With PBEsol, we obtain for a Cd dopant on an Ag site in Sr₄PtAg in P4/mmm (1 in 4) an average DOS within approximately ±0.4 eV of the Fermi level of 0.708 states/eV per atom.

With PBEsol, we obtain for the (110) face of Nb₃W₄Mo in P4mm (11.2 Å film) an average DOS within approximately ±0.2 eV of the Fermi level of 0.728 states/eV per atom.

With SG4, we obtain for a neutral Pt vacancy (site 2 of 3) in Pt5Pd3 in P4/mmm (32-atom cell, Pt-rich) (remark: doubtful: it includes the strain energy of another functional's geometry) a defect formation energy of 1.3 eV.

With SOGGA11, we obtain for MgPtPdAg in Pmmm an average DOS within approximately ±0.4 eV of the Fermi level of 0.420 states/eV per atom.

Calculations on the (100) face of SrMg₂InSn in I4mm (11.7 Å film) with r2SCAN yield an average nearest-neighbor distance ⟨dNN⟩ of 2.997 angstrom, a slab thickness between the outermost nuclei of 9.631 angstrom and a closest atom–atom distance of 2.795 angstrom.

Calculations on ScCr2Ga4 in I4/mmm with MACE-MPA-0 (machine-learned potential) yield an isotropic shear modulus μ (Hill approximation) of 60.34 GPa, a VRH Young's modulus of 152.4 GPa, an elastic constant C11 of 182.4 GPa, an elastic constant C12 of 115.6 GPa, an elastic constant C13 of 53.81 GPa and an elastic constant C33 of 167.6 GPa.

Calculations on neutral Zr on the Mg site in MgZr₃N in Cmcm (30-atom cell, from the pure elements) with PET-OMat-S (machine-learned potential) yield a defect formation energy of 0.1 eV.

With HSE06, we obtain for the neutral Sb self-interstitial in Y₅ScSb₆ in C2/m (36-atom cell, from the pure elements) (remark: doubtful: it includes the strain energy of another functional's geometry) a defect formation energy of 3.5 eV.

With PBEsol+DMFT, we obtain for a Cr dopant on a Zn site in stannite-type Cu₂ZnSiTe₄ (1 in 4) a maximum dynamically screened moment of a d shell in the paramagnetic state of 4.600 μB and an instantaneous d-shell moment (maximum over sites) of 4.648 μB.

Calculations on Rh substituting for Ni in Ni2SiO4 in Fd-3m (1 in 16) with BEEF-vdW yield a total spin moment ms of the cell of 29 μB and a largest atomic spin magnetic moment of 1.572 μB.

Calculations on the neutral Ta self-interstitial in Ti₃Ta₄NbC₄ in P3m1 (48-atom cell) with PBEsol yield an average DOS within approximately ±0.4 eV of the Fermi level of 0.592 states/eV per atom.

Calculations on a neutral O vacancy defect (2-fold site) in LiCa₂ReO₆ in C2/m (40-atom cell) with LDA (remark: doubtful: the moment doesn't fit the electron count, so bands are partly filled on this k-mesh) yield a total spin moment ms of the cell of 0.957 μB and a largest atomic spin magnetic moment of 0.452 μB.

With WC, we obtain for a Be dopant on a Si site in YSi₂ in P6/mmm (1 in 16) an average DOS within approximately ±0.4 eV of the Fermi level of 0.505 states/eV per atom.

With r2SCAN, we obtain for neutral Ru on the Na site in Na₂RuF₆ in P-31m (27-atom cell, from the pure elements) (remark: doubtful: the reference from which the result counts may be unsound) a defect formation energy of 4.8 eV.

With r2SCAN, we obtain for Sr₄RuGaO₈ in Cmmm (remark: not the ground state; doubtful) a computed width of the largest electronic gap close to EF of 1.014 eV.

With r2SCAN, we obtain for MoTaNbAlC3 in Pm a heat of formation of -0.3 eV/atom.